Calculated properties

1. tetragonal Pr2Ni3P4 [P-4m2]: r²SCAN (remark: 4f moments left out) net moment 0.00 μB per atom
2. hexagonal Ra3Te2O9 [P6_3/mmc]: r²SCAN net moment 0.00 μB per atom
3. TaNbMo [Fmm2]: r²SCAN net moment 0.00 μB per atom
4. orthorhombic Hf3CuN [Cmcm]: r²SCAN net moment 0.00 μB per atom
5. RuNb15N16 [Fmm2]: r²SCAN (remark: the magnetic order is undecided) net moment 0.00 μB per atom
6. rhombohedral MgAl2Se4 [R-3m]: rev-vdW-DF2 net moment 0.00 μB per atom
7. Pb31VSe32 [Pm-3m]: r²SCAN+rVV10 (remark: the magnetic order is undecided) net moment 0.05 μB per atom
8. Ta2MoIr [P42/mmc]: r²SCAN net moment 0.00 μB per atom
9. Sr9Ca17ZnO27 [R3m]: r²SCAN net moment 0.00 μB per atom
10. monoclinic BaVSi3O9 [Cc]: r²SCAN+U (remark: the magnetic order is undecided) net moment 0.07 μB per atom
11. triclinic Y16MnW7O48 [P1]: r²SCAN (remark: the magnetic order is undecided) net moment 0.01 μB per atom
12. rhombohedral Y2Ni3Rh [R-3m]: r²SCAN net moment 0.00 μB per atom
13. Zr2SeS2 [C2/m]: r²SCAN+rVV10 net moment 0.00 μB per atom
14. Pa5Sc3 [P4/mmm]: r²SCAN net moment 0.00 μB per atom
15. hexagonal Ti3Se4 [P6_3/m]: r²SCAN net moment 0.01 μB per atom
16. hexagonal Sc5Ru3 [P6_3/mcm]: r²SCAN net moment 0.00 μB per atom
17. monoclinic RbNb(PO4)2 [C2/m]: HSE06 net moment 0.00 μB per atom
18. trigonal MgCdO2 [P3m1]: r²SCAN net moment 0.00 μB per atom
19. orthorhombic SrCa3Pt [Cmmm]: r²SCAN net moment 0.00 μB per atom
20. BiZnO3 [R3]: r²SCAN+rVV10 net moment 0.00 μB per atom
21. orthorhombic Gd2BeSi3 [Fmmm]: r²SCAN net moment 0.00 μB per atom
22. Hf5ZrN6 [C2/m]: r²SCAN net moment 0.00 μB per atom
23. PdAl4Si [R-3m]: r²SCAN net moment 0.00 μB per atom
24. trigonal CuAl35As36 [P-3m1]: PBEsol net moment 0.00 μB per atom
25. cubic SrPb15Se16 [Im-3m]: r²SCAN+rVV10 net moment 0.00 μB per atom
26. rhombohedral YScSe2 [R-3m]: r²SCAN+rVV10 net moment 0.00 μB per atom
27. tetragonal SrMg4Pd2 [P4_2/mnm]: r²SCAN+rVV10 net moment 0.00 μB per atom
28. rhombohedral Bi2Se2S [R-3m]: r²SCAN+D4 net moment 0.00 μB per atom
29. ErCrO3 [Pnma]: r²SCAN+U+rVV10 (remark: 4f moments left out) net moment 0.00 μB per atom
30. trigonal zinc perrhenate [P-3m1]: rev-vdW-DF2 net moment 0.00 μB per atom
31. orthorhombic CaIrB [Cmce]: r²SCAN net moment 0.00 μB per atom
32. BaRhZn3 [Imma]: r²SCAN+rVV10 net moment 0.00 μB per atom